HSE gives a (1 1 0) slab of tetragonal intermetallic MoIr (No. 123) (film thickness 3.9 Å) (remark: doubtful) an electronic DOS in a window of about ±0.2 eV centered on the Fermi energy of 0.743 states/eV per atom.
MVS gives a (1 1 0) slab of tetragonal intermetallic NbMo₂ (No. 139) (film thickness 13.4 Å) an electronic DOS in a window of about ±0.2 eV centered on the Fermi energy of 0.639 states/eV per atom.
HSE gives tetragonal ordered Hf₀.₅Ti₁.₅Pd (No. 99) an electronic DOS in a window of about ±0.2 eV centered on the Fermi energy of 0.511 states/eV per atom.
DFT-LDA gives a (10-10)-oriented slab of intermetallic Ni₂InGa₂ (≈11-Å-thick layer with the outermost Ga substituted by Al, indices in the ordered crystal's lattice basis) an electronic DOS in a window of about ±0.2 eV centered on the Fermi energy of 0.479 states/eV per atom.
N12 predicts that monoclinic Au₅Sn₂Sb₂ (gold tin antimonide) (No. 12) has an electronic DOS in a window of about ±0.2 eV centered on the Fermi energy of 0.390 states/eV per atom.
HISS predicts that a (11-20) slab of trigonal intermetallic CoCu₃Al₆ (No. 156) (film thickness 6.1 Å) has an electronic DOS in a window of about ±0.2 eV centered on the Fermi energy of 0.286 states/eV per atom.
HSE gives a (10-10)-oriented slab of intermetallic Ca₂Cu₃ (thickness ~11 Å, Eu replacing the outermost Ca atoms) (remark: doubtful) an electronic DOS in a window of about ±0.2 eV centered on the Fermi energy of 0.454 states/eV per atom.
r²SCAN predicts that orthorhombic intermetallic Ba₂CuZn (No. 38) has an electronic DOS in a window of about ±0.2 eV centered on the Fermi energy of 0.814 states/eV per atom and a mean Fermi velocity ⟨vF⟩ of 3.430 10⁵ m/s.
HSE06+D3(BJ) gives an isolated sheet of monoclinic Ti₂VSe₆ (titanium vanadium selenide) (No. 12) (2-layer) an electronic DOS in a window of about ±0.2 eV centered on the Fermi energy of 0.150 states/eV per atom, a near-EF spin polarization of 24.43 % and a maximum local spin moment of 1.723 Bohr magnetons.
r2SCAN+D3(BJ)-ATM+SOC predicts that a (1 0 1) slab of tetragonal Sr₄SnP (strontium tin phosphide) (No. 123) (film thickness 17.4 Å) has an electronic DOS in a window of about ±0.2 eV centered on the Fermi energy of 0.466 states/eV per atom.
r2SCAN+SOC gives a (1 1 0) slab of tetragonal intermetallic ScAuAg (No. 123) (film thickness 9.9 Å) an electronic DOS in a window of about ±0.2 eV centered on the Fermi energy of 0.556 states/eV per atom.
OFR2 gives rhombohedral intermetallic Cu₄Al₃ (No. 160) an electronic DOS in a window of about ±0.2 eV centered on the Fermi energy of 0.229 states/eV per atom.
HLE17 predicts that the (001) surface of Hf2Sb (I4/mmm) (4.7 Å film) has an electronic DOS in a window of about ±0.2 eV centered on the Fermi energy of 1.225 states/eV per atom.
HSE gives the (10-11) surface of Pt3Pd2Zn4 (P-3m1) (10.1 Å film) an electronic DOS in a window of about ±0.2 eV centered on the Fermi energy of 0.255 states/eV per atom.
GGA-PBEsol predicts that a (001)-oriented slab of cobalt diselenide (approximately 10 Å thick) has an electronic DOS in a window of about ±0.2 eV centered on the Fermi energy of 0.767 states/eV per atom.
rVV10 predicts that PdV2Te6 (C2/m) has an electronic DOS in a window of about ±0.2 eV centered on the Fermi energy of 0.719 states/eV per atom, a near-EF spin polarization of 29.70 %, a Hill shear modulus of 16.55 GPa, a Hill Young's modulus EH of 42.25 GPa, a maximum local spin moment of 1.285 Bohr magnetons and a Poisson's ratio (Hill) of 0.276.
HSE03 gives a (11-20) slab of trigonal intermetallic Mg₂Pd₃Sn (No. 164) (film thickness 11.3 Å) an electronic DOS in a window of about ±0.2 eV centered on the Fermi energy of 0.337 states/eV per atom.
GGA-PBEsol predicts that a (0 1 0) slab of monoclinic Ti₅FeN₆ (titanium iron nitride) (No. 12) (film thickness 13.4 Å) (remark: not the ground state) has an electronic DOS in a window of about ±0.2 eV centered on the Fermi energy of 0.455 states/eV per atom, a near-EF spin polarization of -6.42 % and a maximum local spin moment of 3.068 Bohr magnetons.
r²SCAN predicts that the (001) surface of Ag4Zn2Ga5 (C2/m) (6.3 Å film) (remark: doubtful) has an electronic DOS in a window of about ±0.2 eV centered on the Fermi energy of 0.391 states/eV per atom.
r²SCAN predicts that a (0001)-oriented slab of intermetallic ScZr₃In₃ (≈12-Å-thick layer with the outermost In substituted by Al, indices in the ordered crystal's lattice basis) has an electronic DOS in a window of about ±0.2 eV centered on the Fermi energy of 0.802 states/eV per atom.
HSE03+SOC gives a (1 0 0) slab of orthorhombic nickel bismuthide (No. 63) (film thickness 3.7 Å) (remark: doubtful) an electronic DOS in a window of about ±0.2 eV centered on the Fermi energy of 0.417 states/eV per atom.
HSE gives a (1 1 0) slab of tetragonal Au₅Cu₄Ge (gold copper germanide) (No. 123) (film thickness 6.6 Å) (remark: doubtful) an electronic DOS in a window of about ±0.2 eV centered on the Fermi energy of 0.248 states/eV per atom.
r²SCAN predicts that the (110) surface of Ca4Mg (P-421c) (5.0 Å film) (remark: doubtful) has an electronic DOS in a window of about ±0.2 eV centered on the Fermi energy of 1.084 states/eV per atom.
rev-vdW-DF2 predicts that a (1 1 0) slab of tetragonal intermetallic TiNbWAl (No. 99) (film thickness 6.9 Å) has an electronic DOS in a window of about ±0.2 eV centered on the Fermi energy of 1.027 states/eV per atom.